Task: estimate the r2SCAN+U result for orthorhombic V2MnO5 (Cmcm).
Answer: electron effective mass along [001] 2.2 m_0, m_e* along b 4.5 m_0 and electron effective mass along a 22 m_0

Q: What does r2SCAN shifted to the HSE06 gap give for monoclinic TiCeBa2O6 (C2/m)?
A: The energy at which direct absorption first reaches 1 per micrometre is 4.32 eV, the theoretical onset–gap separation (E_onset − E_gap) is 0.30 eV, the energy at which direct absorption first reaches 10 per micrometre is 4.35 eV, the 589 nm absorption coefficient due to k-conserving transitions is 0.00 per μm and the limiting efficiency of a 0.5-micrometre-thick solar cell based on the direct absorption spectrum is 0.0 %.

Q: What does r2SCAN+rVV10 give for monoclinic La3AsN (C2/m)?
A: The volume dependence of the magnetic moment, ∂ln m/∂ln V is 0.43 and the K is 51.2 GPa.

Task: estimate the r2SCAN result for CoInSn (Fddd).
Answer: cell volume per atom 18.3 A^3/atom

Q: What does r2SCAN give for tetragonal Al9Rh2La (I41/amd)?
A: The absorption cross section per particle volume (C_abs/V) for a small sphere immersed in water, 400 to 700 nm is 12 μm²/μm³ and the absorption cross section per particle volume (C_abs/V) for a small sphere immersed in water, 700 to 1350 nm is 4.1 μm²/μm³.

Task: estimate the r2SCAN+rVV10 result for C13H14FNO7S (P21).
Answer: cell volume per atom 9.1 A^3/atom

Task: estimate the r2SCAN+rVV10 result for tetragonal GaPSe4 (I-4).
Answer: B_0 26 GPa

Task: estimate the r2SCAN+rVV10 result for Na2Al2TeS3 (C2).
Answer: cell volume per atom 24.5 A^3/atom

Task: estimate the r2SCAN result for monoclinic Ga2ZnTeO6 (C2/c).
Answer: cell volume per atom 12.1 A^3/atom

Q: What does r2SCAN shifted to the HSE06 gap give for monoclinic SnAg2BaF8 (P2/m)?
A: The principal refractive index at 589 nm (axis inclined 33° to c) is 1.57, the refractive index at 589 nm for light polarized along b is 1.58 and the real part of the refractive index at 589 nm with the electric field 40° off the a axis is 1.58.

Task: estimate the r2SCAN+U result for monoclinic Ni5Ca6O15 (P21).
Answer: maximum sphere-projected spin moment 0.93 Bohr magnetons, avg. spin splitting (VBM − 1 eV to VBM) 0.005 eV, average spin splitting within 1 eV above the conduction band minimum 0.005 eV and min E(other magnetic orders) − min E(altermagnetic orders) -0.1 meV per magnetic atom

Q: What does r2SCAN+rVV10 give for monoclinic CeSe2I2 (C2/m)?
A: The ΔH_f is -1.23 eV atom⁻¹.

Task: estimate the r2SCAN+rVV10 result for monoclinic C14H8Cl2N2O2 (P21/c).
Answer: minimum C–H interatomic distance 1.08 Å, minimum C–O interatomic distance 1.19 Å, nearest-neighbour N–N distance 1.25 Å, nearest-neighbour C–C distance 1.38 Å and minimum C–Cl interatomic distance 1.80 Å

Task: estimate the r2SCAN result for tetragonal Sn2MgCa (P4/mmm) (remark: metallic, and in good metals electrons carry most of the heat).
Answer: bulk-to-shear modulus ratio 2.07, longitudinal wave speed c_L 3.92 km/s, v_t 2.13 km/s, Debye sound velocity v_D 2.37 km/s, Debye temperature 241 K and glass limit of κ_lat 0.53 W m⁻¹ K⁻¹

Q: What does r2SCAN give for Al2GeO5 (Cmcm)?
A: The bulk-to-shear modulus ratio is 2.01, the longitudinal wave speed c_L is 9.12 km/s, the v_t is 4.99 km/s, the Debye sound velocity v_D is 5.56 km/s, the Debye temperature is 772 K and the glass limit of κ_lat is 2.3 W m⁻¹ K⁻¹.

Q: What does r2SCAN give for monoclinic Ni7Hf3Si4 (C2/m)?
A: The ε″ (interband, 0.5 eV) is 73, the ε″ (interband, 0.75 eV) is 49, the ε″ (interband, 1 eV) is 30, the ε″ (interband, 1.25 eV) is 27, the ε″ (interband, 1.5 eV) is 24 and the ε″ (interband, 2 eV) is 21.

Q: What does r2SCAN+rVV10 give for LaAs2 (P21/c)?
A: The modulus of elasticity in shear is 41.8 GPa, the Young's modulus of elasticity is 104 GPa, the lateral contraction ratio ν is 0.25, the density is 6.37 g/cm3, the K is 67.9 GPa and the A_U is 0.27.
In experiments on LaAs2 (high-temperature LaAs2 type (above 750 C), C2/c), the density is 6.389 g/cm³ (B2/b setting, gamma = 135.16 deg, X-ray diffraction).

Task: estimate the r2SCAN result for rhombohedral SnTiSe2 (R-3m).
Answer: K 50.8 GPa

Q: What does r2SCAN with spin–orbit coupling give for tetragonal AlFe2 (I4/mmm)?
A: The magnetization due to electron spin is 1.54 T.

Task: estimate the r2SCAN result for monoclinic AgSr2Si (P21/m).
Answer: ΔH_f -0.36 eV atom⁻¹

Task: estimate the r2SCAN result for hexagonal Pd2La (P6/mmm).
Answer: mean Bader atomic volume of lanthanum 21.6 Å3 and mean Bader atomic volume of palladium 23.0 Å3

Q: What does r2SCAN give for monoclinic VKCsS3 (C2/m)?
A: The bandgap (r2SCAN, SOC not included) is 0.85 eV.

Task: estimate the r2SCAN+rVV10 result for rhombohedral BiFrSe2 (R-3m).
Answer: m_e* (DOS) 0.25 m_0, N_c at room temperature 3.2e+18 cm^-3, energy separation to the next conduction band 1.37 eV, effective hole mass 0.89 m_0, m*_DOS,h 4.7 m_0 and N_V (300 K) 2.6e+20 cm^-3

Task: estimate the r2SCAN result for tetragonal Ga2WTi2 (P4/mbm).
Answer: ρλ product along the least favorable axis 16.1 ×10⁻¹⁶ Ω m²

Task: estimate the r2SCAN result for orthorhombic CuAgS2 (Pmmm).
Answer: minimum Cu–S interatomic distance 2.25 Å and minimum Ag–S interatomic distance 2.52 Å

Q: What does r2SCAN+rVV10 give for monoclinic KCrO6I (P21/c)?
A: The number of electrons in occupied 3p states per K atom is 6.0, the barycentre of the filled part of the K 3p band referenced to the valence band edge E_v is -10.27 eV, the number of electrons in occupied 3d states per Cr atom is 3.9, the barycentre of the filled part of the Cr 3d band referenced to the valence band edge E_v is -3.36 eV, the number of electrons in occupied 5p states per I atom is 2.2 and the barycentre of the filled part of the I 5p band referenced to the valence band edge E_v is -4.93 eV.

Task: estimate the r2SCAN result for tetragonal In4CuPd (P4/mmm).
Answer: number of electrons in occupied 4d states per Pd atom 9.3, DOS-weighted average of E − E_F over occupied Pd 4d states -3.48 eV, number of electrons in occupied 3d states per Cu atom 9.7, DOS-weighted average of E − E_F over occupied Cu 3d states -3.46 eV, number of electrons in occupied 5s states per In atom 1.1 and DOS-weighted average of E − E_F over occupied In 5s states -5.66 eV

Q: What does r2SCAN give for Sr2Cu3AuAl4 (P-4m2)?
A: The number of electrons in occupied 3d states per Cu atom is 9.7, the DOS-weighted average of E − E_F over occupied Cu 3d states is -3.25 eV, the number of electrons in occupied 5d states per Au atom is 9.6, the DOS-weighted average of E − E_F over occupied Au 5d states is -5.50 eV, the number of electrons in occupied 3p states per Al atom is 2.6 and the DOS-weighted average of E − E_F over occupied Al 3p states is -2.47 eV.

Q: What does r2SCAN give for orthorhombic ordered TiTa0.5Nb0.5 (Cmcm)?
A: The Re ε_r at 633 nm wavelength is -3.7 and the ε_2 at 633 nm is 14.

Task: estimate the r2SCAN result for monoclinic Zn2MgSeO6 (C2/c).
Answer: m_h* normal to the bc plane 1.7 m_0, hole effective mass along c 6.4 m_0 and hole effective mass along the b axis 15 m_0

Task: estimate the r2SCAN result for orthorhombic Ni5Y2Ge3 (Cmc21).
Answer: ρλ product along the least favorable axis 29.3 ×10⁻¹⁶ Ω m²

Task: estimate the r2SCAN result for tetragonal CdNd2Ge2 (P4/mbm).
Answer: Re ε_r at 633 nm wavelength 13 and ε_2 at 633 nm 22